Simulation summary

non-crystalline InGaZnO₄, O atom (bonded to 1 In, 1 Ga and 1 Zn; 3.73 Å from the defect) at interstitial H (charge +1; as a hydroxyl; nearest metals Ga at 2.4 Å, Zn at 2.4 Å, Zn at 2.5 Å, Zn at 2.8 Å and Ga at 2.9 Å) / r2SCAN (remark: such values missed their lab check; a learned potential made the glass) / nuclear quadrupole coupling constant C_Q of ¹⁷O -3.00 MHz / quadrupolar asymmetry 0.71